Calculated properties

## RhPt2Ga2 (space group P-3m1), neutral Rh-on-Ga antisite, 45-atom cell
r²SCAN-L results
near-Fermi-level density of states (DOS, window half-width ≈ 0.4 eV): 0.393 states/eV per atom

## IrPdZnSn (space group I-4m2), neutral Zn-on-Ir antisite, 32-atom cell
SOGGA11 results
near-Fermi-level density of states (DOS, window half-width ≈ 0.4 eV): 0.431 states/eV per atom

## tetragonal Y8Si5As (space group I-4), neutral Si vacancy (site 2 of 2), supercell of 28 atoms
r²SCAN results
near-Fermi-level density of states (DOS, window half-width ≈ 0.4 eV): 0.695 states/eV per atom

## monoclinic MoReS3Te (space group Pm), Bi at the Mo position (3-fold site), 1/4 substitution
HSEsol results
near-Fermi-level density of states (DOS, window half-width ≈ 0.4 eV): 0.270 states/eV per atom

## tetragonal TaZn2Ga4 (space group I4/mmm)
PBEsol results
near-Fermi-level density of states (DOS, window half-width ≈ 0.4 eV): 0.358 states/eV per atom

## hexagonal ZrO (space group P-62m), Pt substituting for Zr (6-fold site), 1 in 27
HISS results
near-Fermi-level density of states (DOS, window half-width ≈ 0.4 eV): 0.142 states/eV per atom

## tetragonal Ni2ZnAl2 (space group P4/mbm), neutral Ni antisite on the Zn site, supercell of 30 atoms
PBEsol results
near-Fermi-level density of states (DOS, window half-width ≈ 0.4 eV): 0.327 states/eV per atom

## monoclinic Ca2Pd2Cu (space group C2/m), Ni at the Pd position, 1/12 substitution
r²SCAN+rVV10 results
near-Fermi-level density of states (DOS, window half-width ≈ 0.4 eV): 0.353 states/eV per atom

## In2SnGeTe4 (space group P2/m)
BLYP results
near-Fermi-level density of states (DOS, window half-width ≈ 0.4 eV): 0.422 states/eV per atom

## tetragonal MoCuAl2 (space group P4/mmm), In at the Al position, 12.5% In substitution
PBEsol results
near-Fermi-level density of states (DOS, window half-width ≈ 0.4 eV): 0.562 states/eV per atom
total spin moment per cell: 0.000 Bohr magnetons
maximum local spin moment: 0.000 Bohr magnetons

## tetragonal Ti8N4O (space group P-4m2), neutral N vacancy (site 3 of 3), supercell of 26 atoms
PBEsol results
near-Fermi-level density of states (DOS, window half-width ≈ 0.4 eV): 0.634 states/eV per atom

## Sc8Bi3AsTe4 (space group R-3m), neutral Bi-on-Te antisite (site 1 of 2), 32-atom cell
BEEF-vdW results
near-Fermi-level density of states (DOS, window half-width ≈ 0.4 eV): 0.557 states/eV per atom

## K3ScTa2O9 (space group P-3m1), neutral O vacancy (next to 2 Ta), 30-atom cell
PBEsol results
near-Fermi-level density of states (DOS, window half-width ≈ 0.4 eV): 0.353 states/eV per atom

## orthorhombic Zr2AgAuZn4 (space group Amm2)
PBEsol results
near-Fermi-level density of states (DOS, window half-width ≈ 0.4 eV): 0.490 states/eV per atom
E_mix (ref. ZrAuZn2 and ZrAgZn2, both Cmcm): 1.866 meV atom⁻¹

## monoclinic RuPt2Al4 (space group C2/m)
PBEsol results
near-Fermi-level density of states (DOS, window half-width ≈ 0.4 eV): 0.292 states/eV per atom

## triclinic Y2Nb2C3 (space group P-1), neutral native Nb interstitial, supercell of 35 atoms
r²SCAN+D3(BJ) results
near-Fermi-level density of states (DOS, window half-width ≈ 0.4 eV): 0.429 states/eV per atom